Computed values

β-HfMo$_2$O$_8$ (No. 15) (+2% biaxial strain in (001), no Poisson relaxation) was studied in hybrid DFT (HSE06) (remark: without LO-TO splitting), where its highest zone-center phonon equals 1071 cm⁻¹.
Within WC, CsKZrF6 (P312) is found to have a calculated smallest direct gap of 7.077 eV.
Within MACE-MPA-0+D3(BJ) (machine-learned potential), RbIrS2 (R-3m) is found to have a lowest optical phonon at the zone centre (negative if imaginary) of 75.91 cm⁻¹.
AsBaNi$_2$Sb (No. 107) was studied in PET-OMat-S (machine-learned potential), where its volume equals 22.0 Å³ per atom.
Within PET-MAD-S 1.6+D3(BJ) (machine-learned potential), AsSeCl (P3m1) (at 2 GPa) is found to have a volume of 22.4 Å³ per atom.
Hf$_4$InRh (No. 123) (+2.4% (001) biaxial strain) was studied in r2SCAN+rVV10, where its density of states within about 0.2 eV of the Fermi level equals 0.588 states/eV per atom.
Within DFT (r2SCAN), RbAu3Si (R3m) (+0.5% biaxial strain in the (11-20) plane) is found to have a volume of 23.6 Å³ per atom.
Within DFT (r2SCAN), Hf2SnPtS8 (C2/m) (remark: doubtful) is found to have a hole mass (harmonic mean over directions) of 0.746 m_e.